DFT results

the reaction Ru(PhEt)(chd)* → Ru(PhEt)* + chd* on Ru(10-15), PhEt: ethylbenzene, chd: 1,3-cyclohexadiene | optB88-vdW//rev-vdW-DF2 (remark: the same calculation in rev-vdW-DF2 missed its lab check) | energy of the activated complex relative to the reactant in the gas phase -4.84 eV
a-Si₂N₂O surface with 1.7 NH₂ nm⁻², 3.4 OH nm⁻² and 3.4 NH nm⁻², SiHCl3 adsorbed, 1.18 nm² supercell | transition-state theory on HSE06-D3(BJ)//r2SCAN+rVV10 (remark: not checked against measurements; includes a surface proton's move; one patch of a glass that a learned potential made; the slab has a lower form) | log10 k_des (k_des in s⁻¹) for desorption of the intact molecule at 150 °C 11.5 | log10 k_des (k_des in s⁻¹) for desorption of the intact molecule at 250 °C 12.8
gas-phase dissociative electron attachment e⁻ + c-C2H4O → C2H3O (SMILES [CH]1CO1) + H⁻, parent molecule: ethylene oxide | CCSD(T)//ωB97X-D3(BJ) (remark: not checked against measurements) | 0 K thermochemical threshold energy 3.70 eV
amorphous Al2O3 with 7.2 OH per nm², reaction [C6H5O]* + MoO2Cl2 → Cl* + [C6H5O]MoO2Cl at a full inhibitor layer of phenol (bound by phenol + OH* → C6H5O* + H2O; 3.6 per nm²), 1.11 nm² cell | optB88-vdW//r2SCAN+rVV10 (remark: not checked against measurements; one patch of a glass that a learned potential made; the slab has a lower form) | net reaction energy with reactants and products at infinite separation 0.68 eV
amorphous HfO₂ surface with an OH density of 6.7 nm⁻², tetrakis(dimethylamido)hafnium adsorbed on a full inhibitor layer of trimethoxy(phenyl)silane (bound by SiPh(OMe)3 + H* → SiC8H11O2* + CH4O; 2.5 per nm²), cell footprint 1.19 nm², gas pressure set to 10 Pa | transition-state theory on rev-vdW-DF2//r2SCAN+rVV10 (remark: not checked against measurements; one patch of a glass that a learned potential made; with estimated vibrations) | log10(θ) at adsorption-desorption equilibrium for the intact molecule, 250 °C, reactions ignored -9.3
the gas-phase reaction SiCl3OCH(CH2N(CH3)2)(CH3) → CH3N(CH3)CH2CHCH2 + SiCl3OH | ωB97M-V//PBE0-D3(BJ) (remark: this method missed its lab check on main-group barriers) | enthalpy of activation at 298 K for a single step 229.9 kJ/mol
interstitial H near the interface of monoclinic HfO2(001) on amorphous SiO2, 4.4 Å into the amorphous SiO2 from interface 2, bonded to 1 O at charge +1, bonded to 1 Si at charge -1 | HISS (remark: one site in one model; its depth differs with its charge; the same calculation in HSE06 missed its lab check) | Fermi level above the monoclinic HfO₂ VBM at which charge states +1 and -1 have equal formation energy 4.29 eV
D022 VNi₃ | PBEsol (remark: not checked against measurements) | λ_ep 0.191 | λ_tr (∥ a) 0.206 | transport electron-phonon coupling constant λ_tr along c 0.190 | ω_log 25.2 meV
Mo (110), bare, full inhibitor layer of benzaldehyde (bound by benzaldehyde → C7H5O* + ½ H2), 1.54 nm² periodic slab, molecular surface concentration 2.0 nm⁻² | r2SCAN+rVV10 (remark: this method missed its lab check on layers' densities and losses) | mean ΔE_rxn per molecule -3.91 eV | ΔE_rxn for re-adsorbing the most weakly bound molecule -4.03 eV
the gas-phase ion-pair formation e⁻ + GaBr3(OMe2) → GaBr2(OMe2)⁺ + Br⁻ + e⁻ | B2GP-PLYP-D3(BJ)//ωB97X-D3(BJ) (remark: not checked against measurements) | 0 K thermochemical threshold energy 6.95 eV
O at N's lattice site in an m-HfO₂(001) stack between TaN(001) electrodes, electrode surface layer at interface 1, local coordination 5×Ta, areal concentration 7.5×10¹³ cm⁻² | PBEsol (remark: one site in one model; not checked against measurements) | E^f at E_F of the metal electrode, vs. O₂ and N₂ molecules -1.25 eV
gas-phase dissociative electron attachment e⁻ + SnMeBr3 → SnBr3 + CH3⁻ | CCSD(T)//ωB97X-D3(BJ) (remark: not checked against measurements) | 0 K thermochemical threshold energy 2.77 eV
gaseous Ir(acac)(CO)2⁺, doublet, cation of: (acetylacetonato)dicarbonyliridium | ωB97X-D3(BJ) | Ir Hirshfeld charge 0.47 e | net Hirshfeld charge on the acetylacetonato ligand 0.13 e | Hirshfeld fragment charge of each CO ligand 0.20 e | Hirshfeld spin population on the Ir atom 0.97 | Hirshfeld spin population on the acetylacetonato ligand 0.02 | Hirshfeld spin population on each CO ligand 0.00
amorphous Ga-Zn-O with Ga:Zn = 1:5, H on metal at interstitial H (charge -1) | LAK on r2SCAN geometries (remark: such values missed their lab check, which had only other elements; a learned potential made the glass; some sites include a lasting rearrangement of the glass; most sites probably have a lower form) | ²H nuclear quadrupole coupling constant C_Q (mean absolute value, 8 sites) 0.064 MHz | smallest ²H NMR quadrupolar coupling magnitude C_Q in a set of 8 sites 0.039 MHz | ²H quadrupole coupling e²qQ/h (C_Q), largest magnitude among 8 sites 0.077 MHz | 1σ spread in the magnitude of C_Q(²H) across 8 sites 0.013 MHz | size of the quadrupole coupling C_Q of ²H (mean over the 3 sites where it's bonded to 2 Zn) 0.065 MHz | size of the quadrupole coupling C_Q of ²H (mean over the 3 sites where it's bonded to 3 Zn) 0.058 MHz
gas-phase dissociative electron attachment e⁻ + BMe2 → BMe + CH3⁻ | ωB97M-V//ωB97X-D3(BJ) (remark: not checked against measurements) | 0 K thermochemical threshold energy 3.07 eV
SrTiO₃ (perovskite, 8 f.u. cell, 1 Mg in place of Sr), stress-free, space group Amm2, pseudocubic axes a ≤ b ≤ c, single domain at 0 K and fixed strain | PBEsol (remark: the same calculation in r2SCAN+rVV10 missed its lab check; the cell is polar, so this may be a frozen ferroelectric's response; omits the quantum motion that keeps real SrTiO3 non-polar) | mean static dielectric constant ε_0 97.7 | total (electronic + ionic) dielectric constant along a 194 | b-axis static dielectric constant 49.3 | static dielectric constant along c 49.3
amorphous SiO₂ surface with an OH density of 4.1 nm⁻², reaction O-H* + Ru(PhEt)(Et-chd) → O-Ru(PhEt)(Et-chd·H)* (Ru(PhEt)(Et-chd) = (1-ethyl-1,4-cyclohexadiene)(ethylbenzene)ruthenium) at a full inhibitor layer of (dimethylamino)trimethylsilane (bound by SiMe3(NMe2) + H* → SiC3H9* + C2H7N; 2.8 per nm²), 1.45 nm² supercell | rev-vdW-DF2//r2SCAN+rVV10 (remark: not checked against measurements; a higher saddle may lie on the way; a spectator ligand has slipped on or left its metal; an unconfirmed saddle; crowded by its periodic images; one patch of a glass that a learned potential made; the slab has a lower form) | activation barrier from the adsorbed state 3.86 eV
amorphous InGaZnO4 of low density (5.24 g/cm³), O atom (bonded to 1 In, 1 Ga and 1 Zn at 1.85 to 2.09 Å), defect-free, quenched sample 2 | HSE06 on r2SCAN geometries (remark: such values missed their lab check; a learned potential made the glass) | oxygen-17 quadrupolar coupling C_Q -3.02 MHz
Ge–H bond oxidation in GeH(GeH₃)₂-H (Ge cluster model) by aqueous HO₂⁻, 1 further explicit water, etchant at 1 mol/L, one-step oxidation | r2SCAN-D4/SMD//B3LYP-D4 (remark: this method missed its lab check; with so few waters the separated reactants lie too high, so the etchant seems too reactive) | reactant-complex free energy at 25 °C, referenced to the free reactants 28.7 kJ/mol | free-energy barrier from the separated reactants for formation of the Ge–O and H–O bonds with cleavage of the Ge–H and O–O bonds at 25 °C 78.7 kJ/mol | relative Gibbs energy of the post-reaction complex (25 °C, separated reactants as zero) -339.1 kJ/mol
first transition state in the aqueous cleavage of the Si-N bond of SiF3-NHSiH3 (a cluster model of silicon nitride) by HF with acetic acid, 3 further explicit waters, etchant at 1 mol/L, its parts already together, associative path; at this point: Si-F forms and H transfer | B3LYP-D4/C-PCM | length of the Si–N bond to the leaving group 1.669 Å | imag. freq. (abs. value) 85 1/cm | internuclear distance of the nascent Si–F bond 2.632 Å | angle between the forming bond and the leaving-group bond 79 degrees
otherwise uncovered (101̄0) surface of AlN, reaction In(CH3)3(g) + NH2* → NH(In(CH3)2)* + CH4(g) (exchange with a surface group; the two bonds swap partners) at a surface Al atom, with an H-terminated N neighbour, 1.23 nm² supercell | transition-state theory on rev-vdW-DF2//r2SCAN+rVV10 (remark: not checked against measurements; the reference surface relaxed to a lower form; the surface rearranged as it relaxed) | lg(r/s⁻¹) per free surface site, gas → TS, 1 Torr, 1100 °C 1.0 | lg(r/s⁻¹) per free surface site, gas → TS, 1 Torr, 1350 °C 0.8 | lg(r/s⁻¹) per free surface site, gas → TS, 1 Torr, 1600 °C 0.8 | log10(k/s⁻¹) from the adsorbed state at 1100 °C 7.4 | log10(k/s⁻¹) from the adsorbed state at 1350 °C 8.3 | log10(k/s⁻¹) from the adsorbed state at 1600 °C 9.0
the reaction CH3CH2CH3* → CH3CH2CH2* + H* on Si-terminated hexagonal MoSi2(10-11) | harmonic transition-state theory on RPBE//rev-vdW-DF2 | log10 of the site-normalized backward rate constant in s⁻¹ at unit coverages, 300 °C -1.9 | log10 γ at 300 °C, γ = reaction probability per gas-surface collision -19.5
gallium arsenide, Cᵢ center, charge +1, spin 1/2, about C2v symmetry, nucleus: Ga with 1 C at 1.90 Å and 2 As at 2.36 Å, 1.9 Å from the atom with the most spin | DD-PBE0 on HSE06 geometries (remark: the isotropic part lacks core polarization) | Fermi contact term for ⁶⁹Ga -96.6 MHz | ⁶⁹Ga anisotropic hyperfine parameter b (A∥ = a + 2b) -0.96 MHz
bare C54-TiSi₂(001) slab, reaction Hf(NMe2)4 → C8H23HfN4* + H* (by C-H scission; Hf(NMe2)4 = tetrakis(dimethylamido)hafnium) at a full inhibitor layer of (dimethylamino)trimethylsilane (bound by SiMe3(NMe2) → SiC3H9* + C2H6N*; 1.3 per nm²), cell footprint 1.57 nm², gas pressure set to 10 Pa | transition-state theory on r2SCAN+rVV10 (remark: not checked against measurements; the slab has a lower form; with estimated vibrations) | E_a(from adsorbed state, 250 °C) in the Arrhenius rate law 1.04 eV | lg(A/s⁻¹) for the forward reaction of the adsorbed reactant, T = 250 °C 8.1 | log10 of the surface reaction rate constant relative to the adsorbed state, k in s⁻¹, T = 250 °C -1.9 | log10 of the reverse rate constant in s⁻¹ at 250 °C 7.0 | log10 of the reaction probability per surface collision at 250 °C -15.2
gas-phase reaction ScCp2(OtBu) → ScCp2 + OtBu | a collision-limit estimate on ωB97M-V//PBE0-D3(BJ) (remark: not checked against measurements; unsure, as CCSD(T) disagrees) | log10 of an upper bound on the high-pressure rate constant in s⁻¹ at 200 °C -28.6 | log10 of an upper bound on the high-pressure rate constant in s⁻¹ at 300 °C -20.1 | log10 of an upper bound on the high-pressure rate constant in s⁻¹ at 400 °C -14.2
shorted capacitor of (0001)-oriented wurtzite-type Al₀.₆₇Sc₀.₃₃N with (001)-oriented, RuO₂-terminated SrRuO₃ electrodes, 8 cation planes thick, ordered alloy with zigzag chains of the rarer cation, cubic perovskite SrRuO3 strained to fit the film, single domain | TASK on r2SCAN+rVV10 geometries (remark: not checked against measurements; the electrode is strained by up to 6.2%; an electrode reconstructed; an interface reacted; a band edge is near the Fermi level in r2SCAN+rVV10, so carriers may spill into the film) | out-of-plane electric field E_film (negative if opposed to the polarization P) -8.6 MV/cm
PdGa₅ (I4/mcm), structure optimized with r2SCAN | PBEsol | specific Sharvin conductance, (001) plane 0.586 ×10¹⁵ S/m² | specific Sharvin conductance, (100) plane 0.323 ×10¹⁵ S/m² | specific Sharvin conductance, (110) plane 0.315 ×10¹⁵ S/m² | specific Sharvin conductance, (101) plane 0.433 ×10¹⁵ S/m² | specific Sharvin conductance, (111) plane 0.399 ×10¹⁵ S/m²
Ta3N5 (Cmcm), interstitial Cl, with chemical potentials relative to the elements of -1.58 eV for Cl | r2SCAN with HSE06 band edges (remark: a lower state may be missing; not checked against measurements) | energy of formation for net charge +1 with the electron chemical potential at the VBM 2.89 eV | energy of formation for net charge 0 with the electron chemical potential at the VBM 3.82 eV | energy of formation for net charge -1 with the electron chemical potential at the VBM 4.52 eV | defect formation energy E^f for a mid-gap Fermi level 3.39 eV
titanium nitride (113) (Fm3̄m), unreconstructed vicinal with (111) terraces ending in N, next-to-lowest-energy edge termination in PBEsol with chemical potentials halfway between their limits, least coordinated site 3-coordinate Ti, 1.3 N missing per repeat compared with bulk and terraces | PBEsol (remark: not checked against measurements) | work function φ 3.37 eV; vs experiment: TiN (Fm-3m): work function = 3.75 eV
copper dialuminide (I4/mcm), unsupported nanowire of diameter 0.65 nm with its axis along [001], made, 11-atom Al₇Cu₄ repeat unit, axial transport at 300 K | r2SCAN (remark: not checked against measurements; partly reconstructed from the ideal cut) | conductance in the ballistic limit 2.63 G₀ | Sharvin conductance per unit area 0.618 ×10¹⁵ S/m² | ballistic conductance per unit area normalised by its bulk value 0.554 | conductivity relative to bulk at the same constant relaxation time 0.395
O vacancy with 2 N in place of 2 O beside it near the interface of amorphous Al2O3 on bixbyite In2O3(001), at a depth of 0.0 Å from interface 1 in bixbyite In₂O₃ | HSE06 (remark: one site in one model; includes a wider rearrangement of the stack; not checked against measurements) | passivation reaction energy (negative if exothermic) exchanging atoms with N2 molecules and O2 molecules (Fermi level at mid-gap of bixbyite In2O3) 2.40 eV
the gas-phase dissociation CrOBr2 → CrOBr + Br | CCSD(T)//ωB97X-D3(BJ) (remark: not checked against measurements; some of this molecule's thresholds have a large triples correction; spin-contaminated) | bond cleavage energy at 0 K 3.13 eV